DFT results

* amorphous InGaZnO4 (cooled at 3 K/ps), O atom (bonded to 1 Ga and 3 Zn; 2.92 Å from the defect) at interstitial H (charge +1; as a hydroxyl; nearest metals Ga at 2.5 Å, Zn at 2.7 Å, Zn at 2.7 Å, In at 2.8 Å and Zn at 2.8 Å): r2SCAN meta-GGA (remark: such values missed their lab check; a learned potential made the glass) C_Q(¹⁷O) 2.64 MHz, EFG asymmetry parameter η 0.59